Calculated properties

[phonons alone in r²SCAN, at 300 K] CaBe2Ge2-type LaNi2As2: mean free path of electrons at 300 K = 6.8 nm
[phonons alone in PBEsol, at 300 K] rhombohedral YSc2ZrN4 in R3m, #160: mean free path of electrons at 300 K = 11.6 nm
[phonons alone in PBEsol, at 300 K] orthorhombic HfZrZnN in Cmcm, #63: mean free path of electrons at 300 K = 4.0 nm
[phonons alone in PBEsol, at 300 K] Pt2CuAg in P-3m1: mean free path of electrons at 300 K = 22.1 nm
[phonons alone in PBEsol, at 300 K] HfZr3Sb2 in P-4m2: mean free path of electrons at 300 K = 6.1 nm
[phonons alone in r²SCAN, at 300 K] monoclinic La2C2I in C2/c, #15: mean free path of electrons at 300 K = 5.5 nm
[phonons alone in PBEsol, at 300 K] tetragonal CaOs2P2 in I4/mmm, #139: mean free path of electrons at 300 K = 9.5 nm
[phonons alone in PBEsol, at 300 K] tetragonal Co3Cu2Be2Al2 in I4/mmm, #139: mean free path of electrons at 300 K = 34.2 nm
[phonons alone in PBEsol, at 300 K] HfTiIr6 in P4/mmm: mean free path of electrons at 300 K = 8.3 nm
[phonons alone in PBEsol, at 300 K] rhombohedral TiMoH4 in R-3m, #166: mean free path of electrons at 300 K = 4.3 nm
[phonons alone in PBEsol, at 300 K] trigonal YbGaAl in P-3m1, #164: mean free path of electrons at 300 K = 19.1 nm
[phonons alone in PBEsol, at 300 K] tetragonal ordered Mg0.5Zn0.5Pd in P4/mmm, #123: mean free path of electrons at 300 K = 30.3 nm